- RbCu2F4 (No. 88): HSE06 calculated band gap 0.0 eV
- LaIrGeSi2 (I4mm): HSE06 calculated band gap 0.0 eV
- MnVCl6 (No. 1): r2SCAN+U+rVV10 calculated band gap 0.5 eV
- LaRhZn4 (No. 216): r²SCAN calculated band gap 0.4 eV
- LaMnO4 (No. 14): HSE06 calculated band gap 3.0 eV
- LTON (LaTiO2N) (No. 1): HSE06 calculated band gap 1.5 eV
- La2Cu2Si3 (No. 63): r²SCAN calculated band gap 0.0 eV
- neodymium oxide bromide (NdOBr) (No. 129): HSE06 (remark: 4f levels left out) calculated band gap 5.7 eV